GGA-PBEsol run on HfZr2TaN4 (#156) finished: elastic constant C33 = 554.1 GPa, elastic constant C44 = 136.3 GPa, Poisson's ratio (Hill average) = 0.257, longitudinal speed of sound in a polycrystal = 6.835 km/s, transverse speed of sound in a polycrystal = 3.907 km/s, elastic Debye temperature = 575.8 K
LDA run on AlBN2 (#6), +2% strain along [100], no Poisson relaxation finished: lowest optical phonon at the zone centre (negative if imaginary) = 290.0 cm⁻¹
rev-vdW-DF2 run on Ru5Al (#187) finished: volume = 13.6 Å³ per atom
PET-MAD-S 1.6 (machine-learned potential) run on BaPbS2 (#6) (remark: without LO-TO splitting) finished: top optical phonon = 201 cm⁻¹
QSGW run on InScO3 (#74) finished: calculated smallest direct gap = 4.037 eV
AM05 run on BaMgSF2 (P4mm) finished: volume = 18.6 Å³ per atom
r²SCAN run on W3V (#123) finished: density = 16.37 g/cm³, mean distance to the nearest neighbour = 2.708 Å, lattice constant a = 4.419 Å, lattice constant c = 3.130 Å, mean distance from the V site to its 8 nearest neighbours = 2.708 Å
MACE-MPA-0+D3(BJ) (machine-learned potential) run on LiYTe2 (#141) finished: energy of formation = -1.29 eV per atom